compound, symmetry, functional, B0 [GPa]
YRu2AsSi, I4mm, MACE-MPA-0 (machine-learned potential), 132